formula, system, method, remark, result
Si–C bond cleavage in the SiC or SiCO cluster model Si(OH)3-CH2CH2SiH3 by HF in aqueous solution, "extra explicit waters: 3, etchant: 1 M, mechanism: associative", r²SCAN-D4/SMD//B3LYP-D4, this method missed its lab check, "Gibbs energy of the reactant complex relative to the separated reactants (25 °C) 13.1 kJ/mol; Gibbs energy of the first transition state relative to the separated reactants (Si-F forms and H transfer, 25 °C) 67.9 kJ/mol; Gibbs energy of the intermediate relative to the separated reactants (adduct, 25 °C) 59.3 kJ/mol; Gibbs energy of the second transition state relative to the separated reactants (Si-C breaks and 2 H transfers, 25 °C) 148.7 kJ/mol; Gibbs energy of the product complex relative to the separated reactants (25 °C) -101.6 kJ/mol"
the aqueous cleavage of the Si-H bond of SiH2F-H by OH⁻, "3 further explicit waters, etchant at 1 mol/L, associative path", r²SCAN-D4/SMD//B3LYP-D4, this method missed its lab check, "Gibbs energy of the reactant complex relative to the separated reactants (25 °C) 31.3 kJ/mol; Gibbs energy of the intermediate relative to the separated reactants (adduct, 25 °C) -18.2 kJ/mol; Gibbs energy of the second transition state relative to the separated reactants (Si-H breaks and 2 H transfers, 25 °C) 18.5 kJ/mol; Gibbs energy of the product complex relative to the separated reactants (25 °C) -106.3 kJ/mol"
aqueous-phase oxidation of SiH2(OH)-GeH3 (a model cluster for SiGe) with H2O2 at the Si-Ge bond, multistep oxidation in 1 M etchant with 3 extra explicit solvent waters, ωB97M-V/C-PCM//B3LYP-D4, this method missed its lab check, "Gibbs energy of the reactant complex relative to the separated reactants (25 °C) 26.2 kJ/mol; Gibbs energy of the first intermediate relative to the separated reactants (adduct, 25 °C) 88.3 kJ/mol; Gibbs energy of the second intermediate relative to the separated reactants (adduct, 25 °C) 35.0 kJ/mol; Gibbs energy of the third transition state relative to the separated reactants (Ge-O forms, Si-Ge breaks, O-O breaks and H transfer, 25 °C) 84.0 kJ/mol; Gibbs energy of the product complex relative to the separated reactants (25 °C) -440.9 kJ/mol"
aqueous-phase oxidation of Si(GeH3)(OH)2-GeH3 (a model cluster for SiGe) with H2SO5 at the Si-Ge bond, "3 extra explicit H2O, preassociated etchant at 1 mol/L, concerted oxidation", PBE0-D3(BJ)/SMD//B3LYP-D4, this method missed its lab check, Gibbs energy of the reactant complex relative to the separated reactants (25 °C) 3.3 kJ/mol; Gibbs energy of the product complex relative to the separated reactants (25 °C) -459.7 kJ/mol
Ge-Sn bond-breaking step in wet etching of GeSn (modeled by the GeH3-SnH3 cluster) by liquid water, "adduct-free direct route in pure H₂O, 3 explicit waters in addition to the reactants", ωB97M-V/SMD//B3LYP-D4, this method missed its lab check, "Gibbs energy of the reactant complex relative to the separated reactants (25 °C) 20.8 kJ/mol; Gibbs energy of the intermediate relative to the separated reactants (with the bond broken and a new group on the center, 25 °C) 132.7 kJ/mol; Gibbs energy of the second transition state relative to the separated reactants (H transfer, 25 °C) 140.6 kJ/mol; Gibbs energy of the product complex relative to the separated reactants (25 °C) 47.8 kJ/mol"
aqueous cleavage of the Si-O bond of Si(OH)F2-OSiH3 (a cluster model of SiO2) by water (helped by acetic acid), "extra explicit waters: 3, etchant: 1 M, mechanism: associative", ωB97M-V/C-PCM//B3LYP-D4, this method missed its lab check, "Gibbs energy of the reactant complex relative to the separated reactants (25 °C) 19.6 kJ/mol; Gibbs energy of the first transition state relative to the separated reactants (Si-O forms, 25 °C) 35.4 kJ/mol; Gibbs energy of the first intermediate relative to the separated reactants (adduct, 25 °C) 22.3 kJ/mol; Gibbs energy of the second transition state relative to the separated reactants (2 H transfers, 25 °C) 47.5 kJ/mol; Gibbs energy of the second intermediate relative to the separated reactants (adduct, 25 °C) 43.6 kJ/mol; Gibbs energy of the third transition state relative to the separated reactants (H transfer, 25 °C) 43.5 kJ/mol"
"aqueous reaction Hf(OH)3-NH2 + F⁻ (Hf–N cleavage, cluster model of an oxidized Hf nitride surface)", "with 3 extra explicit water molecules and 1 M etchant, route where the new group first attaches to the metal", DLPNO-CCSD(T)/CBS//B3LYP-D4 plus ωB97M-V/SMD solvation, this method missed its lab check; includes the metal's uptake of water; the metal may hold too few waters, "Gibbs energy of the reactant complex relative to the separated reactants (25 °C) -87.4 kJ/mol; Gibbs energy of the first transition state relative to the separated reactants (Hf-F forms, 25 °C) -56.1 kJ/mol; Gibbs energy of the intermediate relative to the separated reactants (with the bond whole and a new group other than water on the metal, 25 °C) -128.7 kJ/mol; Gibbs energy of the second transition state relative to the separated reactants (Hf-N breaks, 25 °C) -80.0 kJ/mol; Gibbs energy of the product complex relative to the separated reactants (25 °C) -107.2 kJ/mol"
Si–O bond rupture in Si(OH)3-OH on reaction with HF in aqueous medium, "extra explicit waters: 3, etchant: 1 M, mechanism: associative", LC-ωPBE-D3(BJ)/SMD//B3LYP-D4, this method missed its lab check, "Gibbs energy of the reactant complex relative to the separated reactants (25 °C) 17.5 kJ/mol; Gibbs energy of the first transition state relative to the separated reactants (Si-F forms, 25 °C) 68.7 kJ/mol; Gibbs energy of the first intermediate relative to the separated reactants (adduct, 25 °C) 36.6 kJ/mol; Gibbs energy of the second intermediate relative to the separated reactants (adduct, 25 °C) 21.3 kJ/mol; Gibbs energy of the third transition state relative to the separated reactants (Si-O breaks, 25 °C) 32.2 kJ/mol; Gibbs energy of the product complex relative to the separated reactants (25 °C) 0.6 kJ/mol"
Mo–O bond cleavage in MoO2(OH)-OMoO2OH (MoO3 cluster model) by two HF molecules in aqueous solution, "pathway with the new ligand coordinating to the metal first, 3 additional explicit waters, preformed etchant complex at 1 mol/L", r²SCAN-D4/SMD//B3LYP-D4, "this method missed its lab check; includes the metal's uptake of water; the metal may hold too few waters; forms with a further bridge, which can be much lower, were left out", "Gibbs energy of the reactant complex relative to the separated reactants (25 °C) 7.0 kJ/mol; Gibbs energy of the first transition state relative to the separated reactants (Mo-F forms, 25 °C) 21.4 kJ/mol; Gibbs energy of the first intermediate relative to the separated reactants (with the bond whole and a new group other than water on the metal, 25 °C) -14.1 kJ/mol; Gibbs energy of the second transition state relative to the separated reactants (Mo-F forms and H transfer, 25 °C) -3.6 kJ/mol; Gibbs energy of the second intermediate relative to the separated reactants (with the bond whole and a new group other than water on the metal, 25 °C) -28.2 kJ/mol; Gibbs energy of the third transition state relative to the separated reactants (H transfer, 25 °C) -21.4 kJ/mol"
the aqueous cleavage of the Si-O bond of SiH2(SiH3)-OH (a cluster model of silicon) by F⁻, "3 further explicit waters, etchant at 1 mol/L, associative path", DLPNO-CCSD(T)/CBS//B3LYP-D4 plus ωB97M-V/SMD solvation, this method missed its lab check, "Gibbs energy of the reactant complex relative to the separated reactants (25 °C) 22.1 kJ/mol; Gibbs energy of the intermediate relative to the separated reactants (adduct, 25 °C) 37.3 kJ/mol; Gibbs energy of the product complex relative to the separated reactants (25 °C) 38.8 kJ/mol"
aqueous cleavage of the Si-C bond of Si(CH2SiH3)(OH)2-CH2SiH3 (a cluster model of SiC or SiCO) by water (helped by H2PO4⁻), "3 additional explicit water molecules, 1 M etchant, dissociative pathway", PBE0-D3(BJ)/SMD//B3LYP-D4, this method missed its lab check, "Gibbs energy of the reactant complex relative to the separated reactants (25 °C) 5.3 kJ/mol; Gibbs energy of the first transition state relative to the separated reactants (Si-C breaks and 2 H transfers, 25 °C) 141.1 kJ/mol; Gibbs energy of the intermediate relative to the separated reactants (with the bond broken and nothing in its place, 25 °C) 103.0 kJ/mol; Gibbs energy of the product complex relative to the separated reactants (25 °C) -73.1 kJ/mol"
aqueous cleavage of the Hf-O bond of Hf(OH)3-OZr(OH)3 (a cluster model of doped or mixed HfO2) by HF, "with 3 extra explicit water molecules and 1 M etchant, route where the new group first attaches to the metal", PBE0-D3(BJ)/SMD//B3LYP-D4, "this method missed its lab check; includes the metal's uptake of water; the metal may hold too few waters; forms with a further bridge, which can be much lower, were left out", "Gibbs energy of the reactant complex relative to the separated reactants (25 °C) -57.8 kJ/mol; Gibbs energy of the first transition state relative to the separated reactants (Hf-F forms, 25 °C) -36.4 kJ/mol; Gibbs energy of the intermediate relative to the separated reactants (with the bond whole and a new group other than water on the metal, 25 °C) -105.3 kJ/mol; Gibbs energy of the second transition state relative to the separated reactants (Hf-O breaks, 25 °C) -46.8 kJ/mol; Gibbs energy of the product complex relative to the separated reactants (25 °C) -68.6 kJ/mol"